LAK predicts that TiMoPt2Al4 (Pmm2) has a density of states N(E) averaged over approximately EF ± 0.4 eV of 0.596 states/eV per atom.

SCAN predicts that Nb2Ta2VAl (C2/m) (remark: doubtful: it includes the strain energy of another functional's geometry) has a ΔE_mix vs. R-3m Nb2V3Al and R-3m Nb2Ta3Al of -7.674 meV atom⁻¹.

r2SCAN+rVV10 gives a neutral magnesium monovacancy (V_Mg) in Mg2Y3CrS8 (R-3m) (28-atom cell) a net spin magnetization integrated over the cell of 4.035 Bohr magnetons and a highest spin moment of any atom of 2.935 Bohr magnetons.

r2SCAN gives the (10-10) surface of Y2SnN (P63/mmc) (15.1 Å film) an average distance from each atom to its closest neighbor of 2.569 Å, a film thickness (nucleus to nucleus) of 14.13 Å and a shortest interatomic distance of 2.290 Å.

MGGAC gives SnZrBr6 (C2/m) a computed minimum direct band gap of 2.174 eV.

HSE06 predicts that the (11-20) surface of NaLuSe2 (R-3m) (4.0 Å film) has a surface energy of 0.6 J/m².

LDA predicts that antimony on the indium site (Sb_In) (site 2 of 2) in ordered In0.75Al0.25As (R-3m) (1 in 12) has a density of states N(E) averaged over approximately EF ± 0.4 eV of 0.472 states/eV per atom.

HSE06 gives the (1 0 0) surface of rubidium difluoroiodate (Pca21) (12.7 Å film) a computed band-gap energy of 5.7 eV.